Computed values

## Ac2NiMnO6 in R-3
r²SCAN+U results
D_calc: 9.07 g cm⁻³
formation energy ΔE_cp relative to the most competing phases: -48 meV atom⁻¹

## FeCoB in Fmmm
r2SCAN results
D_calc: 7.87 g cm⁻³
formation energy ΔE_cp relative to the most competing phases: 45 meV atom⁻¹
cohesive energy (E_coh): 5.41 eV/atom
total density of states (TDOS) at E_F: 0.51 per eV per atom

## Co5NiGe3 in Pnma
r2SCAN results
D_calc: 9.23 g cm⁻³
formation energy ΔE_cp relative to the most competing phases: 66 meV atom⁻¹
cohesive energy (E_coh): 4.48 eV/atom
total density of states (TDOS) at E_F: 0.55 per eV per atom

## LiNbFe2SiP in P4/nmm
r2SCAN results
D_calc: 5.40 g cm⁻³
formation energy ΔE_cp relative to the most competing phases: 43 meV atom⁻¹
cohesive energy (E_coh): 4.79 eV/atom
total density of states (TDOS) at E_F: 0.38 per eV per atom

## BaTaCu2As3 in C2
r2SCAN results
D_calc: 6.61 g cm⁻³
cohesive energy (E_coh): 4.39 eV/atom

## Pt3S2 in Pnnm
PBEsol results
D_calc: 13.12 g cm⁻³
total density of states (TDOS) at E_F: 0.41 per eV per atom

## TlPr2MnTe5 in Pbam
r2SCAN results
D_calc: 6.50 g cm⁻³
formation energy ΔE_cp relative to the most competing phases: 62 meV atom⁻¹
total density of states (TDOS) at E_F: 0.07 per eV per atom

## copper(II) hexafluorotitanate in P-1
r²SCAN+U results
D_calc: 3.69 g cm⁻³
formation energy ΔE_cp relative to the most competing phases: -28 meV atom⁻¹